Simulation summary

1. the third intermediate in the aqueous cleavage of the Zr-O bond of Zr(OH)F2-OZr(OH)3 (a cluster model of ZrO2) by H2O2 (keeping its O-O bond), 3 further explicit waters, etchant at 1 mol/L, a path on which the metal first binds the new group; at this point: with the bond whole and a new group other than water on the metal: ωB97M-V/SMD//B3LYP-D4 Zr-O Wiberg bond order (bond to the leaving group) 0.46, intrinsic atomic orbital charge on the central Zr 1.76 e, intrinsic atomic orbital charge on the leaving O -0.83 e
2. transition structure of aqueous Zr-O bond scission by water in the ZrF3-OZr(OH)3 cluster representing ZrO2, 3 further explicit waters, in pure water, hydrolysis; at this point: Zr-O breaks: ωB97M-V/SMD//B3LYP-D4 Zr-O Wiberg bond order (bond to the leaving group) 0.05